DFT results

We ran PBEsol on Ag₃NbS₂TeSe [Cm, #8] (+2% biaxial strain parallel to (001)) (remark: without LO-TO splitting) and found that its highest phonon wavenumber at q = 0 (without LO–TO splitting) is 389 1/cm.